DD-PBE0 on HSE06 geometries predicts that thallium on a lattice site (Tl(Si)) in diamond cubic elemental silicon [Fd3̄m] (charge 0, spin 1/2, about C3v symmetry, nucleus: Tl with 4 Si at 2.52 to 2.64 Å, part of the defect, 2.64 Å from the atom with the most spin) (remark: probably depends on the cell's size) has an integrated spin magnetization in the atom's Voronoi volume of 0.077 electrons.